First-principles data

1. intermetallic NiCu3 [Pmm2, No. 25], on the lattice of AuCu3: AM05 N(E) within ~0.2 eV of EF 0.641 states/eV per atom, ⟨vF⟩ 3.972 10⁵ m/s
2. K3SeO4F [I4/mcm, No. 140]: r2SCAN electron effective mass m* 0.67 mₑ